Relaxed structures from a DFT study of these cases:
- HfCl4 adsorbed on a full inhibitor layer of octylphosphonic acid (bound by OctPO3H2 → PC8H18O3* + ½ H2; 5.7 per nm²) on bare Ru(0001)
- the reaction HfCl4 → HfCl3* + Cl* at a full inhibitor layer of octylphosphonic acid (bound by OctPO3H2 → PC8H18O3* + ½ H2; 5.7 per nm²) on bare Ru(0001)
- the reaction [C8H18O3P]* + HfCl4 → Cl* + [C8H18O3P]HfCl3* at a full inhibitor layer of octylphosphonic acid (bound by OctPO3H2 → PC8H18O3* + ½ H2; 5.7 per nm²) on bare Ru(0001)
- HfCl4 adsorbed on a full inhibitor layer of octylphosphonic acid (bound by OctPO3H2 → PC8H18O3* + ½ H2; 5.7 per nm²), less one molecule per cell, on bare Ru(0001)

They can include metastable forms and reference structures, such as a clean host or a free molecule. Learned potentials proposed many of the starting structures, and made any amorphous part.

A slab (C72Cl4H162HfO27P9Ru100), relaxed in r2SCAN+rVV10 with the first 50 atoms held:
375
Lattice="13.485 0 0 -6.7425 11.6784 0 0 0 37.5" pbc="T T F"
Ru 0 1.557 6
Ru 2.697 1.557 6
Ru 5.394 1.557 6
Ru 8.091 1.557 6
Ru 10.788 1.557 6
Ru -1.349 3.893 6
Ru 1.348 3.893 6
Ru 4.045 3.893 6
Ru 6.742 3.893 6
Ru 9.439 3.893 6
Ru -2.697 6.229 6
Ru 0 6.229 6
Ru 2.697 6.229 6
Ru 5.394 6.229 6
Ru 8.091 6.229 6
Ru -4.046 8.564 6
Ru -1.349 8.564 6
Ru 1.348 8.564 6
Ru 4.045 8.564 6
Ru 6.742 8.564 6
Ru -5.394 10.9 6
Ru -2.697 10.9 6
Ru 0 10.9 6
Ru 2.697 10.9 6
Ru 5.394 10.9 6
Ru 1.348 0.779 8.126
Ru 4.045 0.779 8.126
Ru 6.742 0.779 8.126
Ru 9.439 0.779 8.126
Ru 12.136 0.779 8.126
Ru 0 3.114 8.126
Ru 2.697 3.114 8.126
Ru 5.394 3.114 8.126
Ru 8.091 3.114 8.126
Ru 10.788 3.114 8.126
Ru -1.349 5.45 8.126
Ru 1.348 5.45 8.126
Ru 4.045 5.45 8.126
Ru 6.742 5.45 8.126
Ru 9.439 5.45 8.126
Ru -2.697 7.786 8.126
Ru 0 7.786 8.126
Ru 2.697 7.786 8.126
Ru 5.394 7.786 8.126
Ru 8.091 7.786 8.126
Ru -4.046 10.121 8.126
Ru -1.349 10.121 8.126
Ru 1.348 10.121 8.126
Ru 4.045 10.121 8.126
Ru 6.742 10.121 8.126
Ru 2.7 1.551 10.23
Ru 8.098 1.557 10.248
Ru -1.353 3.9 10.248
Ru 1.35 3.895 10.23
Ru 4.055 3.901 10.249
Ru -5.398 10.896 10.246
Ru -0.005 1.552 10.25
Ru 5.398 1.556 10.253
Ru 10.788 1.562 10.258
Ru 6.747 3.897 10.265
Ru 9.439 3.904 10.26
Ru -2.697 6.238 10.277
Ru -0.004 6.23 10.253
Ru 2.704 6.226 10.267
Ru 5.4 6.231 10.281
Ru 8.094 6.234 10.28
Ru -4.046 8.555 10.273
Ru -1.36 8.556 10.269
Ru 1.348 8.558 10.258
Ru 4.052 8.559 10.277
Ru 6.742 8.552 10.267
Ru -2.696 10.895 10.254
Ru -0.001 10.893 10.254
Ru 2.701 10.894 10.256
Ru 5.391 10.894 10.253
Ru 2.699 3.103 12.232
Ru 1.36 0.781 12.265
Ru 4.055 0.784 12.283
Ru 6.754 0.784 12.28
Ru 9.445 0.776 12.287
Ru 12.123 0.783 12.288
Ru 0.013 3.126 12.267
Ru 5.396 3.101 12.284
Ru 8.114 3.095 12.276
Ru 10.812 3.145 12.286
Ru 1.328 5.429 12.267
Ru 4.051 5.448 12.309
Ru 6.756 5.445 12.329
Ru -1.343 5.455 12.27
Ru 9.454 5.467 12.33
Ru -0.004 7.776 12.296
Ru 2.694 7.77 12.305
Ru 5.415 7.777 12.336
Ru 8.085 7.785 12.296
Ru -4.054 10.133 12.284
Ru -1.347 10.121 12.288
Ru 1.35 10.099 12.273
Ru 4.049 10.128 12.302
Ru 6.737 10.121 12.273
Ru -2.72 7.792 12.358
O 8.257 3.047 14.345
O 2.713 3.072 14.269
O 1.415 10.011 14.349
O -1.326 10.249 14.331
O 6.757 10.228 14.329
O 1.369 0.744 14.396
O 4.195 0.783 14.351
O 6.722 0.769 14.405
O 12.039 0.903 14.395
O 11.067 3.303 14.394
O 1.145 5.366 14.358
O 0.108 7.68 14.437
O 0.043 2.945 14.537
O 6.897 5.107 14.544
O 3.953 5.334 14.518
O 9.386 5.374 14.521
O 3.963 10.201 14.515
O -4.199 10.273 14.531
O 9.277 0.598 14.583
H 0.755 2.246 14.633
O 5.223 3.232 14.614
H 5.932 3.971 14.632
O 5.231 8.017 14.629
H 8.307 0.887 14.655
O 2.579 7.434 14.736
O -3.15 8.097 14.682
H 4.73 8.904 14.657
H -3.922 9.28 14.719
P 5.433 0.022 14.825
H 3.271 6.689 14.76
P 12.09 2.322 14.911
P 3.79 3.874 14.938
P -5.561 11 14.899
P 8.26 4.438 14.952
P 1.159 6.732 14.993
P 2.601 10.713 14.956
H -3.005 5.773 15.469
H -0.612 8.403 15.511
H 6.164 5.72 15.672
O 7.56 8.003 15.776
P 6.111 7.772 15.943
P -2.561 7.779 16.04
O -2.367 6.23 16.137
O -1.193 8.445 16.348
O 5.772 6.312 16.395
H 6.511 11.172 16.645
C -1.388 11.585 16.625
C 11.957 2.235 16.691
C 3.378 3.615 16.67
H 2.284 3.693 16.658
C 8.241 4.118 16.737
C 2.321 10.585 16.725
C -5.888 11.026 16.66
H 10.895 2.016 16.832
H 3.581 2.55 16.832
H -0.094 6.119 16.842
C 0.953 6.426 16.759
H 1.228 10.588 16.795
H -2.457 11.445 16.826
H 8.932 3.276 16.864
H 7.241 3.7 16.915
H 1.544 5.525 16.94
H -0.92 10.637 16.9
H 12.491 1.34 17.015
H 2.627 9.572 16.991
H 5.234 9.732 17.036
H -5.734 10.006 17.016
H 5.559 2.008 17.135
H -1.525 4.355 17.146
H -3.657 9.497 17.127
H 1.322 1.383 17.233
H 4.24 8.294 17.234
C 5.269 8.665 17.253
H 9.333 0.921 17.44
H 6.99 1.058 17.443
H -4.487 7.986 17.438
C -3.503 8.449 17.41
C 5.896 1.033 17.498
H 8.064 6.147 17.452
C 1.458 0.364 17.614
C -1.143 3.422 17.567
H -0.052 3.517 17.615
H 3.8 5.532 17.552
H 0.834 8.432 17.565
H 2.537 0.218 17.719
C 2.881 11.583 17.727
H 3.976 11.559 17.736
H 5.039 4.351 17.845
C 3.952 4.473 17.781
C 8.544 5.215 17.758
H 9.62 5.403 17.778
C 1.28 7.471 17.822
H 2.366 7.617 17.878
C 5.903 8.37 18.611
H 6.945 8.71 18.614
H -1.76 8.767 18.65
H 13.176 0.311 18.831
H 5.933 7.286 18.766
C -2.783 8.397 18.758
C 5.435 0.812 18.936
H 10.665 3.174 18.866
C 0.775 0.197 18.969
H 4.337 0.846 18.953
C -1.725 3.187 18.956
H 2.22 4.206 19.024
C 3.313 4.141 19.12
H 6.967 4.758 19.143
H -0.326 6.881 19.101
H -2.708 7.358 19.1
H 1.239 11.307 19.076
C 2.336 11.265 19.114
C 8.062 4.834 19.155
C 0.755 7.033 19.184
H -1.048 11.464 19.237
H 12.036 2.179 19.289
H -5.827 10.841 19.305
H 3.524 3.099 19.387
H 8.428 3.83 19.415
H 1.177 6.055 19.443
H 2.58 10.226 19.357
H -3.534 10.277 19.467
H 5.088 10.108 19.583
H 5.73 2.811 19.693
H 1.057 2.176 19.777
H -1.638 5.188 19.762
H 4.114 8.659 19.755
C 5.148 9.026 19.754
C -3.504 9.233 19.807
H -4.548 8.907 19.886
H 9.341 1.532 20.017
H 7.059 1.723 20.027
C 5.965 1.78 19.982
C -1.344 4.171 20.049
H 3.545 6.104 19.964
H 8.161 6.829 19.956
C 1.228 1.134 20.073
H 0.598 8.991 20.074
C 9.57 0.482 20.24
H 2.31 1.033 20.225
H -0.253 4.193 20.178
C 3.777 5.064 20.235
C 8.484 5.819 20.239
H 10.665 0.424 20.31
H 4.872 5.015 20.317
H 9.58 5.854 20.294
C 1.031 8.012 20.319
H 2.113 8.175 20.416
C 5.772 8.767 21.115
H 6.813 9.117 21.107
H -1.815 9.508 21.114
H 12.904 0.93 21.213
H 10.382 3.774 21.205
C -2.86 9.175 21.184
H 4.277 1.569 21.293
H 5.815 7.685 21.3
C 0.502 0.84 21.378
C 5.371 1.484 21.354
C -2.016 3.787 21.36
H 7.86 0.157 21.503
H 2.062 4.768 21.498
H -0.607 7.376 21.544
H -2.828 8.132 21.524
C 8.953 0.087 21.575
H 5.569 0.434 21.613
H 11.741 2.755 21.613
C 3.157 4.742 21.585
H 6.825 5.467 21.558
C 7.922 5.481 21.614
C 0.472 7.53 21.65
H -6.069 11.471 21.657
H 2.426 10.708 21.765
H 3.407 3.711 21.866
H 8.214 4.457 21.886
H 0.891 6.543 21.882
H -3.614 11.064 21.886
H 4.949 10.525 22.034
H 5.683 3.429 22.228
C 5.018 9.45 22.245
C -3.595 10.017 22.216
H 0.729 2.787 22.267
H -1.959 5.724 22.296
H 3.985 9.078 22.265
H -4.644 9.694 22.261
H 3.333 6.722 22.401
H 8.055 7.462 22.446
C 0.909 1.738 22.535
C 5.873 2.378 22.478
C -1.7 4.686 22.542
H 9.229 1.976 22.58
H 6.962 2.283 22.566
H 0.327 9.463 22.597
H 1.991 1.652 22.701
H -0.619 4.689 22.74
C 3.608 5.695 22.679
H 4.705 5.685 22.733
C 8.348 6.441 22.719
H 10.525 0.829 22.841
C 9.432 0.912 22.759
H 9.442 6.451 22.796
C 0.727 8.465 22.825
H 1.808 8.602 22.963
H 12.576 1.486 23.639
H 9.959 4.229 23.559
C 5.652 9.246 23.61
H 6.688 9.61 23.583
C -2.993 9.939 23.611
H -1.944 10.262 23.573
H 4.135 2.181 23.723
C 0.169 1.408 23.823
C 5.221 2.049 23.815
C -2.456 4.261 23.792
H 5.712 8.172 23.827
H -2.978 8.892 23.94
H 7.708 0.597 24.003
H 5.372 0.985 24.036
H 1.945 5.391 24.008
H 6.652 6.067 23.972
H -0.969 7.839 23.966
H 0.354 0.361 24.085
C 8.796 0.482 24.075
H 11.307 3.237 24.06
C 3.041 5.378 24.056
C 7.744 6.092 24.073
C 0.108 7.957 24.12
H 2.229 11.089 24.219
H 2.934 0.129 24.287
H 3.315 4.355 24.336
H 0.492 6.953 24.335
H 8.035 5.072 24.35
H 4.836 11.019 24.495
C -3.745 10.771 24.64
H 0.387 3.361 24.734
H -2.414 6.224 24.714
C 4.9 9.951 24.73
H -4.778 10.409 24.703
H 5.603 3.959 24.768
H 3.867 9.585 24.75
H 3.233 7.379 24.856
H 7.841 8.081 24.933
C 0.557 2.31 24.984
C 5.745 2.894 24.966
C -2.225 5.181 24.978
H 6.815 2.729 25.115
C 3.53 6.358 25.111
H -0.018 9.873 25.13
H 1.617 2.204 25.231
H 9.14 2.328 25.169
H 4.621 6.343 25.18
C 8.129 7.059 25.185
C 9.32 1.254 25.278
H -1.187 5.123 25.321
C 0.356 8.863 25.317
H 10.399 1.119 25.393
H 9.206 7.054 25.362
H 1.424 8.943 25.536
H 10.595 4.927 25.806
H -0.02 2.087 25.884
H 5.238 2.658 25.904
C -3.105 10.734 26.019
H -2.089 11.134 25.988
H 3.133 6.134 26.101
H 7.641 6.801 26.128
C 5.536 9.761 26.099
H 6.56 10.145 26.113
H 8.845 0.93 26.206
H -0.141 8.486 26.214
H 5.58 8.703 26.367
H -3.042 9.708 26.391
H -3.672 11.319 26.745
H 4.975 10.281 26.877
Cl 0.846 5.096 27.361
Cl -2.385 6.996 28.019
Cl 11.151 3.138 28.064
Hf -1.168 5.088 28.486
Cl -0.692 5.124 30.733

A slab (C72Cl4H162HfO27P9Ru100), relaxed in r2SCAN+rVV10 with the first 50 atoms held:
375
Lattice="13.485 0 0 -6.7425 11.6784 0 0 0 37.5" pbc="T T F"
Ru 0 1.557 6
Ru 2.697 1.557 6
Ru 5.394 1.557 6
Ru 8.091 1.557 6
Ru 10.788 1.557 6
Ru -1.349 3.893 6
Ru 1.348 3.893 6
Ru 4.045 3.893 6
Ru 6.742 3.893 6
Ru 9.439 3.893 6
Ru -2.697 6.229 6
Ru 0 6.229 6
Ru 2.697 6.229 6
Ru 5.394 6.229 6
Ru 8.091 6.229 6
Ru -4.046 8.564 6
Ru -1.349 8.564 6
Ru 1.348 8.564 6
Ru 4.045 8.564 6
Ru 6.742 8.564 6
Ru -5.394 10.9 6
Ru -2.697 10.9 6
Ru 0 10.9 6
Ru 2.697 10.9 6
Ru 5.394 10.9 6
Ru 1.348 0.779 8.126
Ru 4.045 0.779 8.126
Ru 6.742 0.779 8.126
Ru 9.439 0.779 8.126
Ru 12.136 0.779 8.126
Ru 0 3.114 8.126
Ru 2.697 3.114 8.126
Ru 5.394 3.114 8.126
Ru 8.091 3.114 8.126
Ru 10.788 3.114 8.126
Ru -1.349 5.45 8.126
Ru 1.348 5.45 8.126
Ru 4.045 5.45 8.126
Ru 6.742 5.45 8.126
Ru 9.439 5.45 8.126
Ru -2.697 7.786 8.126
Ru 0 7.786 8.126
Ru 2.697 7.786 8.126
Ru 5.394 7.786 8.126
Ru 8.091 7.786 8.126
Ru -4.046 10.121 8.126
Ru -1.349 10.121 8.126
Ru 1.348 10.121 8.126
Ru 4.045 10.121 8.126
Ru 6.742 10.121 8.126
Ru 2.7 1.55 10.232
Ru 8.098 1.555 10.245
Ru -1.353 3.899 10.248
Ru 1.351 3.894 10.23
Ru 4.054 3.901 10.249
Ru -5.399 10.895 10.248
Ru -0.005 1.552 10.252
Ru 5.397 1.556 10.253
Ru 10.788 1.562 10.26
Ru 6.746 3.898 10.262
Ru 9.441 3.904 10.257
Ru -2.696 6.238 10.277
Ru -0.004 6.229 10.252
Ru 2.705 6.226 10.266
Ru 5.399 6.232 10.282
Ru 8.094 6.234 10.278
Ru -4.045 8.556 10.273
Ru -1.361 8.557 10.269
Ru 1.349 8.558 10.258
Ru 4.052 8.559 10.278
Ru 6.741 8.553 10.269
Ru -2.697 10.895 10.255
Ru -0.001 10.892 10.253
Ru 2.702 10.894 10.257
Ru 5.392 10.894 10.256
Ru 2.7 3.103 12.234
Ru 1.36 0.781 12.268
Ru 4.055 0.784 12.286
Ru 6.754 0.783 12.279
Ru 9.445 0.776 12.286
Ru 12.124 0.784 12.294
Ru 0.013 3.125 12.268
Ru 5.396 3.102 12.283
Ru 8.114 3.094 12.264
Ru 10.812 3.145 12.288
Ru 1.329 5.429 12.262
Ru 4.051 5.449 12.311
Ru 6.755 5.445 12.327
Ru -1.342 5.455 12.269
Ru 9.454 5.467 12.325
Ru -0.005 7.776 12.294
Ru 2.696 7.77 12.306
Ru 5.414 7.776 12.341
Ru 8.085 7.785 12.295
Ru -4.052 10.132 12.285
Ru -1.347 10.121 12.289
Ru 1.351 10.099 12.273
Ru 4.051 10.127 12.303
Ru 6.738 10.119 12.277
Ru -2.72 7.791 12.357
O 8.254 3.044 14.319
O 2.715 3.075 14.273
O 1.145 5.365 14.346
O 1.417 10.01 14.349
O -1.323 10.25 14.331
O 6.764 10.222 14.333
O 1.371 0.743 14.399
O 4.198 0.783 14.358
O 6.725 0.77 14.406
O 12.041 0.908 14.408
O 11.067 3.304 14.403
O 0.106 7.679 14.432
O 0.045 2.95 14.541
O 6.897 5.108 14.537
O 3.954 5.335 14.524
O 9.385 5.37 14.508
O 3.968 10.206 14.508
O -4.193 10.271 14.535
O 9.273 0.599 14.586
H 0.758 2.253 14.638
O 5.226 3.232 14.612
H 5.933 3.973 14.628
H 8.299 0.879 14.654
O 2.577 7.438 14.72
O 5.225 8.024 14.695
O -3.159 8.088 14.687
H 4.747 8.924 14.701
H -3.918 9.277 14.725
P 5.438 0.022 14.829
H 3.275 6.701 14.757
P 12.093 2.328 14.923
P 3.795 3.875 14.943
P 8.259 4.432 14.932
P -5.555 10.998 14.903
P 1.159 6.731 14.981
P 2.606 10.713 14.953
H -2.993 5.749 15.449
H -0.62 8.398 15.509
H 6.159 5.712 15.674
O 7.555 7.994 15.825
P -2.563 7.754 16.037
P 6.109 7.757 15.998
O -2.353 6.205 16.115
O -1.2 8.43 16.346
O 5.77 6.284 16.412
C -1.372 11.559 16.629
C 11.973 2.248 16.709
C 3.395 3.594 16.676
H 2.301 3.674 16.677
C 8.249 4.068 16.701
C 0.967 6.417 16.744
C 2.349 10.568 16.722
C -5.877 11.016 16.664
H 6.523 11.172 16.657
H 3.595 2.524 16.807
H 8.947 3.229 16.797
H -0.077 6.104 16.837
H 1.258 10.582 16.82
H -2.439 11.412 16.834
H 10.912 2.034 16.864
H 7.254 3.634 16.868
H 1.565 5.517 16.915
H -0.905 10.601 16.87
H 12.506 1.348 17.025
H 2.651 9.548 16.965
H -5.732 9.989 17.004
H -1.516 4.361 17.197
H -3.645 9.44 17.206
H 5.292 9.69 17.199
H 1.336 1.358 17.294
H 5.547 1.955 17.269
H -4.484 7.919 17.443
H 4.274 8.262 17.375
C -3.498 8.377 17.433
C 5.31 8.613 17.367
H 9.375 0.887 17.474
C 5.923 0.966 17.548
H 7.014 1.022 17.452
H 8.032 6.056 17.519
C 1.487 0.328 17.635
C -1.107 3.427 17.588
H -0.015 3.534 17.592
H 3.803 5.478 17.639
H 0.823 8.408 17.58
H 2.57 0.185 17.709
C 2.952 11.546 17.716
H 4.046 11.537 17.659
H 5.07 4.307 17.847
C 3.981 4.413 17.812
C 8.544 5.123 17.761
H 9.616 5.339 17.772
C 1.305 7.457 17.805
H 2.387 7.631 17.82
C 5.993 8.248 18.687
H -1.738 8.61 18.669
H 7.039 8.577 18.662
H 6.018 7.156 18.784
C -2.763 8.239 18.767
H 13.237 0.222 18.894
C 0.839 0.099 18.997
H 4.428 0.625 19.042
C 5.525 0.629 18.984
H 10.765 3.141 18.966
C -1.622 3.162 19.001
H -2.689 7.179 19.037
H 2.28 4.048 19.077
C 3.376 3.996 19.145
H 7.006 4.547 19.142
C 8.1 4.633 19.134
H -0.226 6.795 19.145
C 2.498 11.182 19.123
C 0.853 6.982 19.181
H 1.401 11.199 19.153
H -0.917 11.271 19.196
H 12.163 2.149 19.298
H 3.607 2.941 19.34
H 8.478 3.615 19.301
H 2.781 10.143 19.323
H -5.758 10.724 19.271
H 1.318 6.014 19.403
H -3.477 10.072 19.636
H 5.28 9.936 19.826
H 1.116 2.02 19.95
H 5.777 2.57 19.903
H -1.528 5.14 19.87
H 4.255 8.513 19.916
C 5.302 8.841 19.906
C -3.457 9.003 19.888
H -4.504 8.684 19.96
C 1.323 0.961 20.149
H 9.499 1.43 20.07
C 6.063 1.528 20.089
H 7.16 1.51 20.09
C -1.187 4.122 20.097
H -0.09 4.172 20.138
H 3.587 5.9 20.128
H 8.202 6.549 20.113
H 0.662 8.916 20.116
C 9.782 0.382 20.24
H 10.88 0.362 20.228
H 2.414 0.874 20.247
C 3.849 4.848 20.312
C 8.545 5.521 20.286
H 9.641 5.564 20.311
C 1.154 7.953 20.313
H 2.23 8.167 20.342
H 4.946 4.818 20.365
C 5.96 8.439 21.218
H 7.015 8.745 21.205
C -2.78 8.811 21.237
H -1.733 9.138 21.169
H 5.962 7.343 21.304
H 13.059 0.624 21.353
H 4.436 1.115 21.427
C 5.534 1.084 21.449
C -1.729 3.676 21.449
H 10.658 3.663 21.408
C 0.665 0.531 21.452
H -2.75 7.738 21.472
H 5.793 0.026 21.605
H -1.43 2.633 21.618
H 2.171 4.42 21.589
C 3.268 4.403 21.647
H 6.93 5.034 21.618
C 8.028 5.032 21.631
H -0.36 7.206 21.636
H -5.885 11.139 21.605
H 1.439 11.615 21.603
C 2.537 11.598 21.6
C 0.713 7.422 21.669
H 2.816 10.547 21.739
H 3.539 3.355 21.828
H 8.319 3.981 21.771
H 1.205 6.459 21.854
H -3.463 10.629 22.17
H 5.27 10.136 22.346
H 4.222 8.732 22.444
C 5.276 9.041 22.437
H -4.524 9.252 22.412
C -3.468 9.55 22.375
H 5.765 2.953 22.502
H -1.611 5.549 22.516
C 6.026 1.895 22.638
H 0.885 2.358 22.583
C -1.282 4.509 22.639
H 3.441 6.303 22.649
C 1.126 1.291 22.684
H 9.515 1.786 22.662
H 7.122 1.86 22.683
H -0.184 4.547 22.673
H 8.234 6.903 22.679
H 0.509 9.329 22.652
C 9.797 0.73 22.779
H 10.895 0.715 22.777
H 2.221 1.235 22.758
C 3.73 5.256 22.819
H 9.615 5.834 22.843
C 8.517 5.851 22.816
C 0.999 8.361 22.831
H 4.829 5.252 22.857
H 2.074 8.579 22.876
C -2.83 9.287 23.731
H -1.777 9.597 23.703
C 5.918 8.65 23.759
H 6.976 8.947 23.751
H 12.904 0.807 23.893
H 4.351 1.452 23.904
H 10.58 3.955 23.933
H 5.911 7.557 23.861
H -2.823 8.204 23.92
C 0.511 0.741 23.963
C 5.446 1.396 23.956
H -1.51 2.91 24.05
C -1.809 3.96 23.958
H -6 11.35 24.033
H 8.19 0.227 24.11
C 9.286 0.204 24.113
H 5.684 0.33 24.071
H 2.088 4.798 24.129
H 6.876 5.392 24.121
C 7.972 5.351 24.147
H -0.529 7.58 24.113
C 3.185 4.792 24.163
C 0.541 7.803 24.171
H 2.817 10.826 24.202
H 3.473 3.747 24.329
H 8.224 4.29 24.265
H 1.037 6.842 24.352
H -3.562 11.068 24.679
H 5.218 10.365 24.845
H -4.58 9.662 24.911
C -3.535 9.991 24.881
H 4.178 8.963 24.972
C 5.229 9.276 24.964
H 5.694 3.229 25.09
H -1.628 5.785 25.125
C 0.995 1.452 25.215
C 5.942 2.167 25.17
H 0.719 2.511 25.199
C -1.323 4.736 25.172
H -0.231 4.727 25.23
H 3.364 6.697 25.186
H 8.248 7.205 25.235
H 0.352 9.725 25.158
C 9.815 0.974 25.315
H 2.084 1.402 25.298
H 9.538 2.031 25.262
H 7.028 2.091 25.265
C 3.676 5.656 25.316
C 8.492 6.144 25.337
C 0.806 8.746 25.336
H 10.907 0.929 25.364
H 4.768 5.646 25.371
H 9.579 6.06 25.414
H 1.878 8.907 25.479
H 0.573 1.01 26.12
H 5.499 1.791 26.095
H -1.712 4.315 26.102
C -2.879 9.735 26.23
H -1.852 10.107 26.242
H 9.424 0.573 26.253
H 3.292 5.311 26.277
H 8.063 5.793 26.279
H 0.401 8.355 26.271
C 5.882 8.909 26.289
H 6.922 9.248 26.32
H 5.885 7.827 26.438
H -2.844 8.665 26.45
H -3.421 10.226 27.04
H 5.36 9.363 27.133
Cl 2.888 2.757 27.974
Cl 0.749 5.845 27.972
Cl -0.863 2.458 28.439
Hf 1.005 3.739 28.874
Cl 1.274 3.925 31.152
